First-principles data

P2Sc6SiTe3 [C2/m] by r2SCAN → shear modulus 53.6 GPa, Young's modulus 131 GPa, Poisson ratio 0.23, density 4.61 g/cm³, hydrostatic bulk modulus 80.0 GPa, universal anisotropy index 0.37
Ba6NiZn [P-31c] by r2SCAN → shear modulus 6.2 GPa, Young's modulus 15.7 GPa, Poisson ratio 0.26, density 3.76 g/cm³, hydrostatic bulk modulus 11.0 GPa, universal anisotropy index 0.45
half-Heusler BiHoPt by r2SCAN → shear modulus 47.3 GPa, Young's modulus 123 GPa, Poisson ratio 0.30, density 12.7 g/cm³, hydrostatic bulk modulus 101 GPa, universal anisotropy index 0.00
Ag2S4SiSr [I222] by r2SCAN → shear modulus 19.6 GPa, Young's modulus 52.1 GPa, Poisson ratio 0.33, density 4.34 g/cm³, hydrostatic bulk modulus 48.6 GPa, universal anisotropy index 0.43; vs measured: Ag2S4SiSr (tetragonal, I-42m): density 4.379 g/cm³ (X-ray density)
La4Pd3Ga [Pmm2] by r2SCAN → shear modulus 16.3 GPa, Young's modulus 45.0 GPa, Poisson ratio 0.38, density 7.46 g/cm³, hydrostatic bulk modulus 63.0 GPa, universal anisotropy index 0.62
YPt7Sb2 [I4/mmm] by r2SCAN → shear modulus 59.5 GPa, Young's modulus 160 GPa, Poisson ratio 0.35, density 15.2 g/cm³, hydrostatic bulk modulus 175 GPa, universal anisotropy index 0.65
BiFeNi2O6 [R3] by r2SCAN+U → shear modulus 80.1 GPa, Young's modulus 209 GPa, Poisson ratio 0.31, density 7.23 g/cm³, hydrostatic bulk modulus 179 GPa, universal anisotropy index 0.05
O13V6 [Fmmm] by r2SCAN+U → shear modulus 67.1 GPa, Young's modulus 179 GPa, Poisson ratio 0.33, density 3.95 g/cm³, hydrostatic bulk modulus 173 GPa, universal anisotropy index 0.44; vs measured: O13V6 (C2/m): density 3.91 g/cm³